SrCaFeGeO<sub>6</sub> (P4/nmm, #129)
functional: PBEsol+DMFT
largest lasting magnetic moment of any d shell in the paramagnetic regime: 3.663 μ_B
largest instantaneous d-shell magnetic moment: 3.836 μ_B

Zr<sub>2</sub>Mo<sub>2</sub>CN<sub>3</sub> (Imm2, #44)
functional: PBEsol+DMFT
largest lasting magnetic moment of any d shell in the paramagnetic regime: 0.216 μ_B
largest instantaneous d-shell magnetic moment: 1.721 μ_B
quasi-particle mass in units of the bare band mass: 1.185

PtCo2Ge2 (P4/mbm)
functional: PBEsol+DMFT
largest lasting magnetic moment of any d shell in the paramagnetic regime: 0.200 μ_B
largest instantaneous d-shell magnetic moment: 1.375 μ_B
quasi-particle mass in units of the bare band mass: 1.398

NbO (Pm-3m), +2.25% shear strain between [001] and [110]
functional: PBEsol+DMFT
largest lasting magnetic moment of any d shell in the paramagnetic regime: 0.115 μ_B
largest instantaneous d-shell magnetic moment: 1.581 μ_B
quasi-particle mass in units of the bare band mass: 1.131

CoAg3C6N6 (P-31m)
functional: PBEsol+DMFT
largest lasting magnetic moment of any d shell in the paramagnetic regime: 0.000 μ_B
largest instantaneous d-shell magnetic moment: 1.262 μ_B

CoIr<sub>2</sub>PdGe<sub>4</sub> (Pm, #6)
functional: PBEsol+DMFT
largest lasting magnetic moment of any d shell in the paramagnetic regime: 0.098 μ_B
largest instantaneous d-shell magnetic moment: 1.362 μ_B
quasi-particle mass in units of the bare band mass: 1.112

Mn<sub>2</sub>ZnAu<sub>3</sub> (Cmmm, #65)
functional: PBEsol+DMFT
largest lasting magnetic moment of any d shell in the paramagnetic regime: 3.767 μ_B
largest instantaneous d-shell magnetic moment: 3.861 μ_B

CoSn<sub>2</sub> (cobalt distannide) (I4/mcm, #140), under uniaxial strain of -2.25% in the [001] direction
functional: PBEsol+DMFT
largest lasting magnetic moment of any d shell in the paramagnetic regime: 0.166 μ_B
largest instantaneous d-shell magnetic moment: 1.392 μ_B
quasi-particle mass in units of the bare band mass: 1.350